## clean molybdenum (110) versus OH-terminated amorphous SiO₂ (4.1 OH/nm²), initial uptake of MoOCl4 after the inhibitor ethanol (100 Pa; a layer with a one-molecule gap in each cell wherever it stays), precursor gas at 10 Pa
transition-state theory on rev-vdW-DF2//r²SCAN+rVV10 (no better than guessing on published processes) results
remark: this method missed its lab check on sticking probabilities; first steps on ideal surfaces, not a film's selectivity; one patch of a glass that a learned potential made; the slab has a lower form; this approach missed its lab check on selectivity; uptake on Mo(110) is rough
log10 of the uptake rate on Mo(110) over that on SiO2 (250 °C): 2.3
log10 of the uptake rate on Mo(110) over that on SiO2 (400 °C): 2.9